First-principles data

## GaAs (F-43m) with Al on 3.12% of the Ga sites (6.9×10²⁰ cm⁻³), periodic array of neutral dopants, at the undoped r2SCAN lattice, no spin-orbit coupling
TASK on r²SCAN geometries results
remark: not checked against measurements
ratio of doped to pristine conduction band velocity where EF would lie with one electron per dopant, corrected for the array's zone folding: 0.99
Bloch spectral weight of the unfolded CB where EF would lie if each dopant donated one electron: 98 %
fraction of conduction-band weight on aluminum at the level one electron per dopant would fill to: 0.6 %
replaced-atom character of the undoped conduction band at the energy corresponding to a filling of one electron per dopant: 1.9 %

## Nb-doped MgZnO2 (Pmc2₁) with 3.12% of the Mg sites replaced by Nb (6.6×10²⁰ cm⁻³), atomically ordered alloy, neutral dopants on a regular lattice, r2SCAN cell of the dopant-free crystal, SOC off
TASK on r²SCAN geometries results
remark: not checked against measurements
band velocity at the Fermi surface normalized to the undoped band's (corrected for the dopant array's band folding): 0.99
spectral weight retained by the unfolded band at EF: 97 %
site-projected band weight on Nb (Fermi surface): 1.7 %
percentage contribution of the replaced atom to the undoped band at the Fermi level: 0.3 %

## InSb (F-43m) with Si on 6.25% of the Sb sites (9.0×10²⁰ cm⁻³), periodic array of neutral dopants, at the undoped r2SCAN+rVV10 lattice, no spin-orbit coupling
TASK on r²SCAN geometries results
remark: not checked against measurements
band velocity at the Fermi surface normalized to the undoped band's (corrected for the dopant array's band folding): 1
spectral weight retained by the unfolded band at EF: 97 %
site-projected band weight on Si (Fermi surface): 3.4 %
percentage contribution of the replaced atom to the undoped band at the Fermi level: 4.9 %

## heavily indium-doped AlN (P63mc, 2.78% of the aluminum replaced, 1.3×10²¹ dopant atoms/cm³), periodic dopants in the neutral charge state, lattice vectors of the r2SCAN-relaxed undoped host, spin-orbit effects omitted
TASK on r²SCAN geometries results
remark: not checked against measurements
ratio of doped to pristine conduction band velocity where EF would lie with one electron per dopant, corrected for the array's zone folding: 0.92
Bloch spectral weight of the unfolded CB where EF would lie if each dopant donated one electron: 77 %
fraction of conduction-band weight on indium at the level one electron per dopant would fill to: 8.0 %
replaced-atom character of the undoped conduction band at the energy corresponding to a filling of one electron per dopant: 1.9 %

## 3C polytype of SiC (F-43m) with magnesium substituting for 6.25% of the carbon at a dopant density of 3.0×10²¹ cm⁻³, periodic dopant array, charge state q = 0, cell fixed to the undoped r2SCAN lattice, local symmetry 3m, no SOC
TASK on r²SCAN geometries results
remark: not checked against measurements; another form is close in energy, and other methods may prefer it
valence-band velocity renormalisation factor relative to the pristine band, unfolded, at one hole per dopant: 0.99
spectral weight retained by the unfolded valence band at the level one hole per dopant would reach: 56 %
share of the band on Mg in the valence band at the level that one hole per dopant would reach: 0.4 %
share of the band on the replaced atom before doping, valence band, at the level that one hole per dopant would reach: 4.5 %

## heavily silicon-doped InAlP2 (P-4m2) with 12.5% aluminum-site substitution (1.4×10²¹ cm⁻³), atomically ordered alloy, neutral dopants on a regular lattice, r2SCAN cell of the dopant-free crystal, SOC off
r²SCAN results
remark: not checked against measurements
band velocity at the Fermi surface normalized to the undoped band's (corrected for the dopant array's band folding): 0.95
spectral weight retained by the unfolded band at EF: 89 %
site-projected band weight on Si (Fermi surface): 7.8 %
percentage contribution of the replaced atom to the undoped band at the Fermi level: 2.5 %

## heavily germanium-doped AlN (P63mc, 6.25% of the aluminum replaced, 3.0×10²¹ dopant atoms/cm³), periodic dopants in the neutral charge state, lattice vectors of the r2SCAN-relaxed undoped host, spin-orbit effects omitted
HSE06 on r²SCAN geometries results
remark: not checked against measurements; its carriers are neither clearly free nor bound
ratio of doped to pristine conduction band velocity where EF would lie with one electron per dopant, corrected for the array's zone folding: 0.97
Bloch spectral weight of the unfolded CB where EF would lie if each dopant donated one electron: 76 %
fraction of conduction-band weight on germanium at the level one electron per dopant would fill to: 26 %
replaced-atom character of the undoped conduction band at the energy corresponding to a filling of one electron per dopant: 5.7 %

## ZnTe (space group F-43m) doped with 5.6×10²⁰ cm⁻³ Cl occupying 3.12% of the Te sublattice, ordered doping with neutral centers, lattice parameters constrained to undoped r2SCAN+rVV10 values, excluding spin-orbit coupling
HSE06 on r²SCAN geometries results
remark: not checked against measurements; its carriers are neither clearly free nor bound
ratio of doped to pristine conduction band velocity where EF would lie with one electron per dopant, corrected for the array's zone folding: 1.02
Bloch spectral weight of the unfolded CB where EF would lie if each dopant donated one electron: 90 %
fraction of conduction-band weight on chlorine at the level one electron per dopant would fill to: 3.0 %
replaced-atom character of the undoped conduction band at the energy corresponding to a filling of one electron per dopant: 1.4 %